Calculated properties

Crystal & Symmetry & Method & Computed direct band gap [eV] & Computed energy gap including spin-orbit interaction [eV] \\
\hline
AgCdGaTe$_{3}$ & Cm & HSE06 & 0.74 & 0.59 \\